First-principles data

formula  system  method  bond length r(O–O) in the defect center [Å]
C-type yttrium sesquioxide  O–Ge defect pair (Oᵢ–Ge_Y), charge +2, C1 symmetry  PBEsol at r2SCAN's lattice  1.396